First-principles data

Task: estimate the DFT-r2SCAN result for interstitial Si in HfO2 (Pca21).
Answer: distance from the Si atom to its nearest neighbour, O (charge +4) 1.77 Å, distance from the Si atom to its nearest neighbour, O (charge +2) 1.66 Å, distance from the Si atom to its nearest neighbour, O (charge 0) 1.73 Å, distance from the Si atom to its nearest neighbour, O (charge -2) 1.77 Å and distance from the Si atom to its nearest neighbour, Hf (charge -4) 2.45 Å

Q: What does RPBE on r2SCAN+rVV10 geometries give for isolated Fe atom on defective free-standing ML InSe (one V_Se, upper face) (remark: not checked against measurements; leaving the opening costs more)?
A: The barrier to pass through the sheet from where it lands (from above) is 0.96 eV, the barrier to pass through the sheet from where it lands (from below) is 0.61 eV and the barrier to pass through the sheet from its deepest site is 2.01 eV.

Task: estimate the ωB97M-V//ωB97X-D3(BJ) result for gaseous Zn(OtBu) (name: (tert-butoxo)zinc) (remark: not checked against measurements; the ion is at best metastable).
Answer: adiabatic ionization energy 8.01 eV

Q: What does r2SCAN+rVV10 with HSE06 band edges give for N at the Se position in cristobalite-like germanium diselenide (I$\bar{4}$2d) (with the pure elements as reservoirs) (remark: not checked against measurements)?
A: The formation energy with Fermi level in mid gap is 1.83 eV and the most stable charge with Fermi level in mid gap is -1 e.

Task: estimate the DFT (LDA) result for polar orthorhombic (Pca21) ZrO2 with Zn on 3.12% of the cation sites and Mo on 3.12% of the cation sites (stress-free, one quasi-random Zr30ZnMoO64 cell, single domain, axis 1 the long one and 3 along the polarization as counted from fluorite) (remark: not checked against measurements).
Answer: piezoelectric constant e33 -1.88 C/m², piezoelectric constant e31 -1.68 C/m², piezoelectric constant e32 -1.87 C/m², piezoelectric constant e15 -0.22 C/m² and piezoelectric constant e24 0.76 C/m²

Task: estimate the B3LYP-D4/C-PCM with 12 explicit outer waters result for aqueous [Hg(C3H4N2)(H2O)5]²⁺ (octahedral, singlet, ligand bound by 1 ring N, protonated at ring N; ligand, in any protonation state: pyrazole).
Answer: mean bond length from Hg to the ligand's ring N 2.130 Å, mean bond length from Hg to water 2.553 Å, number of hydrogen bonds donated to the outer waters 9 and number of hydrogen bonds accepted from the outer waters 4

Task: estimate the LAK on r2SCAN geometries result for an O atom (bonded to 4 In; 2.81 Å from the defect) at an O vacancy (charge 0; the missing O was bonded to 2 In and 1 Zn; nearest metals Zn at 1.6 Å, In at 1.9 Å, In at 1.9 Å, Ga at 3.3 Å and Zn at 3.6 Å) in amorphous InGaZnO$_{4}$ cooled from the melt at 3 K/ps (remark: such values missed their lab check; a learned potential made the glass).
Answer: quadrupole coupling C_Q of ¹⁷O 2.97 MHz

Q: What does DFT (LDA) give for w-AlN:Sc with Sc at 25% of cation sites ((0001) film at +1% biaxial strain, one quasi-random Al36Sc12N48 cell) (remark: the same calculation in r2SCAN+rVV10 missed its lab check)?
A: The electromechanical coupling kt² is 25.5 %.

Q: What does B3LYP-D4/C-PCM give for F⁻-induced Sn–O bond scission in the SnO$_{2}$ model cluster Sn(OH)$_{3}$-OSn(OH)$_{3}$ in water (1 further explicit water, etchant at 1 mol/L, a path on which the metal first binds the new group) (remark: this method missed its lab check; the metal has fewer neighbors than in many solids, so may react far more easily than its film; the metal may hold too few waters; with so few waters the separated reactants lie too high, so the etchant seems too reactive; ωB97M-V's barriers on metals are below measured ones; forms with a further bridge, which can be much lower, were left out)?
A: The Gibbs energy rise at 25 °C (between the two points that set ωB97M-V's barrier) is 62.0 kJ/mol.

Task: estimate the PBE0-D3(BJ)//ωB97X-D3(BJ) result for fragmentation of a free NbI molecule into Nb⁺ + I⁻ by inelastic electron scattering (remark: not checked against measurements; an atom's spin-orbit lowering may be too small).
Answer: thermochemical threshold energy at 0 K 7.08 eV

Q: What does optB88-vdW//r2SCAN+rVV10 give for 1-hexyne adsorbed on bare molybdenum(110) (1.12 nm² cell) (remark: not checked against measurements)?
A: The molecular adsorption energy (negative if bound) is -4.13 eV.

Q: What does r2SCAN-D4//ωB97X-D3(BJ) give for the gas-phase EI fragmentation of Ca(allyl) giving Ca⁺ + allyl• + 2e⁻ (remark: not checked against measurements)?
A: The thermochemical threshold energy at 0 K is 7.64 eV.

Task: estimate the CCSD(T)//PBE0-D3(BJ) result for the gas-phase reaction SiMe3(NHSiMe3) → SiMe2(NHSiMe3) + Me.
Answer: bond dissociation enthalpy at 298 K 383.2 kJ/mol

Q: What does RPBE ΔSCF on r2SCAN+rVV10 geometries give for an N atom (bonded to N) of intact adsorbed N2 on pristine RuAl (110) facet (coverage 1.00 per nm²) (remark: not checked against measurements)?
A: The core-level N 1s binding-energy shift (relative to N bonded to N in gaseous N2, after adding the adsorbate-free surface's work function) is -6.59 eV.

Q: What does ωB97M-V/C-PCM//B3LYP-D4 with no outer waters and a literature proton hydration energy give for the solution-phase ionization [SbF$_{2}$(OH)$_{2}$]⁻ + H$_{2}$O ⇄ [SbF$_{2}$(OH)$_{3}$]²⁻ + H⁺ (solvent: water) (remark: the same calculation in ωB97M-V/SMD missed its lab check)?
A: The pKa at 25 °C is 23.2.

Q: What does DFT-PBEsol give for the band of the bend of SiH bonded to Ge and two Si (2 modes per cell) at the reacting site after the step H* + H* → H2(g) (at two bonded surface atoms (Si-H and Ge-H)) on H/Si(110) (1.3 nm² cell) (remark: not checked against measurements; the product may have lower forms)?
A: The infrared intensity (per cell, field normal to the surface) is 1.0 km/mol.

Q: What does ωB97X-D3(BJ) give for gaseous SnCl3I (name: trichloroiodotin)?
A: The Hirshfeld charge on the Sn atom is 0.49 e, the Hirshfeld charge on each Cl atom is -0.15 e and the Hirshfeld charge on the I atom is -0.02 e.

Task: estimate the DFT-r2SCAN result for an In atom (bonded to 5 O; 2.59 Å from the defect) at interstitial H (charge +1; as a hydroxyl; nearest metals Ga at 2.5 Å, In at 2.6 Å, In at 2.6 Å, Zn at 2.8 Å and In at 2.9 Å) in amorphous phase of In-Ga-Zn-O with 2:1:1 cation stoichiometry (remark: not checked against measurements; a learned potential made the glass; without the cell's charged background, about 0.2 eV higher per unit of positive charge; with the core hole its sign may differ).
Answer: initial-state In 1s binding-energy shift (relative to its element's mean in the defect-free film) 0.37 eV and initial-state In 1s binding-energy shift (relative to the same atom without the defect) -0.07 eV

Q: What does DFT-r2SCAN give for an O atom (bonded to 2 Ga and 1 Zn at 1.83 to 2.02 Å) in amorphous Ga-Zn oxide (Ga:Zn = 2:1) (defect-free, quenched sample 1) (remark: such values missed their lab check; a learned potential made the glass)?
A: The quadrupole coupling C_Q of ¹⁷O is 6.16 MHz and the field-gradient asymmetry η is 0.20.

Task: estimate the scalar-relativistic Hartree-Fock result for an isolated pair of neutral Mg and Hf atoms (lowest electronic state found, relative to the separate atoms) (remark: not checked against measurements).
Answer: interaction energy (0.6 Å apart) 684.6 eV, interaction energy (0.7 Å apart) 397.0 eV and interaction energy (0.8 Å apart) 246.9 eV

Task: estimate the ωB97M(2)//PBE0-D3(BJ) result for the gas-phase reaction Ti(NMe2)4 + NH3 → Ti(NH2)(NMe2)3 + HNMe2 (remark: not checked against measurements; the barrier from the reactants' complex may be much higher).
Answer: activation enthalpy at 298 K (one step, from separated reactants) 50.8 kJ/mol

Task: estimate the DFT-r2SCAN result for an O atom (bonded to 2 Ga and 1 Zn; 4.00 Å from the defect) at an O vacancy (charge 0; the missing O was bonded to 3 Ga; nearest metals Ga at 1.6 Å, Ga at 1.8 Å, Ga at 2.4 Å, Zn at 2.7 Å and Ga at 3.5 Å) in amorphous phase of In-Ga-Zn-O with 1:2:1 cation stoichiometry (remark: not checked against measurements; a learned potential made the glass; with the core hole its sign may differ).
Answer: initial-state O 1s binding-energy shift (relative to its element's mean in the defect-free film) 0.20 eV and initial-state O 1s binding-energy shift (relative to the same atom without the defect) 0.14 eV

Task: estimate the rev-vdW-DF2 result for SF$_{6}$ adsorbed on a bare CoSi$_{2}$(111) slab with a Si-Co-Si surface trilayer (coverage 0.91 per nm², reacted: split into SF3 (on Co) and 3 × F (on Si), 3 S-F bonds opened) (remark: not checked against measurements; other products may be lower).
Answer: reactive adsorption energy from the gas (negative if exothermic) -5.22 eV

Task: estimate the DFT-r2SCAN result for an In atom (bonded to 5 O; 2.62 Å from the defect) at interstitial H (charge +1; as a hydroxyl; nearest metals In at 2.6 Å, In at 2.6 Å, In at 3.0 Å, In at 3.1 Å and In at 3.2 Å) in amorphous phase of In-Ga-Zn-O with 10:1:1 cation stoichiometry (remark: such values missed their lab check, which had only other elements; a learned potential made the glass; includes a lasting rearrangement of the glass).
Answer: quadrupole coupling C_Q of ¹¹⁵In 204 MHz and field-gradient asymmetry η 0.68